First-principles data

| crystal | space group | functional | result |
|---|---|---|---|
| monoclinic GeV2Se5 | Pm | r2SCAN+rVV10 | mass density 5.24 g/cm3; E_compound − E_competing phases 40 meV/atom; cohesive energy per atom 4.13 eV per atom; density of states at the Fermi level 0.24 per eV per atom |
| LaVMn2 | P21/c | r²SCAN | mass density 6.08 g/cm3; E_compound − E_competing phases 39 meV/atom; cohesive energy per atom 3.85 eV per atom; density of states at the Fermi level 0.70 per eV per atom |
| orthorhombic ZrRhSbSe5 | Pnma | r2SCAN+rVV10 | mass density 5.99 g/cm3; E_compound − E_competing phases 70 meV/atom; cohesive energy per atom 4.33 eV per atom; density of states at the Fermi level 0.08 per eV per atom |
| tetragonal GaMn2Mg | I4/mmm | r²SCAN | mass density 5.38 g/cm3; E_compound − E_competing phases 86 meV/atom; cohesive energy per atom 2.83 eV per atom; density of states at the Fermi level 0.43 per eV per atom |
| orthorhombic Co3VY | Pmmn | r²SCAN | mass density 6.85 g/cm3; E_compound − E_competing phases 52 meV/atom; cohesive energy per atom 4.69 eV per atom; density of states at the Fermi level 0.54 per eV per atom |
| orthorhombic NbSbS3 | Pnma | optB86b-vdW | mass density 4.95 g/cm3; E_compound − E_competing phases 53 meV/atom; density of states at the Fermi level 0.36 per eV per atom |
| triclinic Fe22Ni7O40 | P-1 | r2SCAN+U | mass density 5.16 g/cm3; E_compound − E_competing phases 36 meV/atom |
| ZrFeSn2 | P-4m2 | r²SCAN | mass density 7.88 g/cm3; E_compound − E_competing phases 43 meV/atom; cohesive energy per atom 4.50 eV per atom; density of states at the Fermi level 0.47 per eV per atom |
| orthorhombic FeMnTe2 | Pmma | r2SCAN+rVV10 | mass density 6.66 g/cm3; E_compound − E_competing phases 114 meV/atom; cohesive energy per atom 3.57 eV per atom |
| CdGa2O2 | P21/c | r2SCAN+rVV10 | mass density 6.00 g/cm3; E_compound − E_competing phases 23 meV/atom; cohesive energy per atom 4.03 eV per atom; density of states at the Fermi level 0.07 per eV per atom |
| Y2IrO5 | Pnma | r²SCAN | mass density 6.91 g/cm3; E_compound − E_competing phases 184 meV/atom; cohesive energy per atom 6.31 eV per atom; density of states at the Fermi level 0.19 per eV per atom |
| monoclinic Bi2TaTi | P21/m | r2SCAN+rVV10 | mass density 11.81 g/cm3; E_compound − E_competing phases 196 meV/atom; cohesive energy per atom 4.55 eV per atom; density of states at the Fermi level 0.48 per eV per atom |
| Ti4FeCoRh4Sn4 | P-42m | r²SCAN | mass density 8.41 g/cm3; E_compound − E_competing phases 24 meV/atom; cohesive energy per atom 5.10 eV per atom; density of states at the Fermi level 0.51 per eV per atom |
| ScAs3Se6 | C2/c | r²SCAN | mass density 4.52 g/cm3; E_compound − E_competing phases 6 meV/atom; cohesive energy per atom 3.37 eV per atom |
| orthorhombic CrTi3C4 | Cmmm | r²SCAN | mass density 5.18 g/cm3; E_compound − E_competing phases 42 meV/atom; cohesive energy per atom 6.69 eV per atom; density of states at the Fermi level 0.24 per eV per atom |
| orthorhombic Sn2LiK4N3 | P212121 | r²SCAN | mass density 2.57 g/cm3; E_compound − E_competing phases 56 meV/atom; cohesive energy per atom 2.82 eV per atom |
| orthorhombic CoGeNS2 | Pca21 | r2SCAN+rVV10 | mass density 4.14 g/cm3; E_compound − E_competing phases 131 meV/atom; cohesive energy per atom 4.28 eV per atom |
| monoclinic VNbSiO5 | C2/c | r2SCAN+U | mass density 4.28 g/cm3; E_compound − E_competing phases 56 meV/atom |
| Zn3O2Se | P21 | r2SCAN+rVV10 | mass density 5.59 g/cm3; E_compound − E_competing phases 49 meV/atom; cohesive energy per atom 3.58 eV per atom |
| orthorhombic Rb2AgO4N | Pca21 | r²SCAN | mass density 3.96 g/cm3; E_compound − E_competing phases 53 meV/atom; cohesive energy per atom 3.47 eV per atom |
| W7Mo8Co | Pm-3m | r²SCAN | mass density 14.10 g/cm3; E_compound − E_competing phases 68 meV/atom; cohesive energy per atom 6.54 eV per atom; density of states at the Fermi level 0.59 per eV per atom |
| monoclinic GeReS3 | P21/c | r²SCAN | mass density 5.65 g/cm3; E_compound − E_competing phases 82 meV/atom; cohesive energy per atom 4.45 eV per atom |
| La4NiTi2N7 | P42/mmc | GGA-PBEsol | mass density 6.50 g/cm3; E_compound − E_competing phases -17 meV/atom; density of states at the Fermi level 0.21 per eV per atom |
| monoclinic Cu3SF | P21/m | r2SCAN+rVV10 | mass density 5.30 g/cm3; cohesive energy per atom 3.81 eV per atom |
| orthorhombic lithium iron nitride (Li3FeN2) | Ibam | LDA | mass density 3.47 g/cm3; E_compound − E_competing phases -25 meV/atom |
| orthorhombic Ir3Ru2Ti3Si2O20 | Cmmm | r2SCAN+U | mass density 7.24 g/cm3; density of states at the Fermi level 0.145 per eV per atom |
| monoclinic Au3YO3 | C2 | r²SCAN | mass density 11.59 g/cm3; E_compound − E_competing phases 59 meV/atom; cohesive energy per atom 4.70 eV per atom; density of states at the Fermi level 0.11 per eV per atom |
| tetragonal BeMgC | P4/nmm | r²SCAN | mass density 2.77 g/cm3; cohesive energy per atom 4.33 eV per atom |
| Y3CuO5 | P-1 | r²SCAN | mass density 5.08 g/cm3; E_compound − E_competing phases 105 meV/atom; cohesive energy per atom 6.59 eV per atom |
| orthorhombic MnSrN | Cmcm | r²SCAN | mass density 4.15 g/cm3; E_compound − E_competing phases 129 meV/atom; cohesive energy per atom 3.83 eV per atom; density of states at the Fermi level 0.51 per eV per atom |
| AgInO(AsO4) | Pnma | r2SCAN+rVV10 | mass density 5.80 g/cm3; E_compound − E_competing phases 54 meV/atom; cohesive energy per atom 4.14 eV per atom |
| cubic AgPd6Fe | Fm-3m | r²SCAN | mass density 11.16 g/cm3; E_compound − E_competing phases 58 meV/atom; cohesive energy per atom 4.08 eV per atom; density of states at the Fermi level 0.82 per eV per atom |